First-principles data

| Formula | Symmetry | Theory | Remark | Energy of formation [eV/atom] |
|---|---|---|---|---|
| PdCu2Te6 | No. 162 | r2SCAN-L | doubtful: it includes the strain energy of another functional's geometry | -0.09 |
| Sc3Cu2Hg | P4/mmm | WC | - | -0.46 |
| Y2Ni2CGe2 | No. 12 | BEEF-vdW | - | -0.57 |
| Pb2S3 | No. 14 | HSE06 | - | -0.16 |
| LiCd2GaSe3S | No. 9 | HSE06 | - | -0.87 |
| Mo3Rh | No. 223 | HSE06 | doubtful: it includes the strain energy of another functional's geometry | 0.05 |
| Na2CeN2 | P-3m1 | HSE06 | doubtful: it includes the strain energy of another functional's geometry | -0.70 |
| ZnSn2O3 | P4mm | rev-vdW-DF2 | - | -1.33 |
| orthorhombic LaTaO4 | - | PBEsol | - | -3.29 |
| TiTaCr4 | No. 216 | r2SCAN | - | 0.05 |
| Cs2PdSe2 | No. 71 | WC | - | -1.04 |
| Au5NiAs | No. 123 | optB88-vdW | doubtful: it includes the strain energy of another functional's geometry | 0.16 |